Computed values

| formula | symmetry | theory | ρ × λ parallel to the c axis [10⁻¹⁶ Ω m²] |
|---|---|---|---|
| AlAg | P4/mmm | DFT (LDA) | 8.142 |